crystal  space group  functional  normalized first moment of the occupied S 3p projected density of states about EF [eV]
La6SeS5  C2/m  r²SCAN+rVV10  -4.66